1. NH2N* → NHN* + H* on the Mo/N-terminated β-Mo2N(001) surface: rev-vdW-DF2 (remark: not checked against measurements) reaction energy relative to isolated adsorbed species, without coadsorbate interactions -0.71 eV